Computed values

Task: estimate the r2SCAN+rVV10 result for Ca2Bi2Se5 (P-3m1).
Answer: E_above_hull 15 meV per atom, cohesive energy E$_{c}$ 3.83 eV/atom, crystal density 5.94 g/cm^3 and ΔE$_{f}$ with SOC -1.207 eV/atom